Computed values

At the rVV10 level, C<sub>10</sub>H<sub>8</sub>N<sub>2</sub>Te<sub>2</sub> in P2<sub>1</sub>/c, no. 14 shows an average Te-site bond length (2 nearest neighbors) of 2.127 Å.